Simulation summary

According to r²SCAN, RbMgLiTe2 in I-4m2 has a calculated bandgap of 2.91 eV.
Experiment gives Ar (Fm-3m) a band gap of 14.17 eV (solid, exciton absorption spectrum). According to LDA, face-centered cubic argon has a calculated bandgap of 8.41 eV.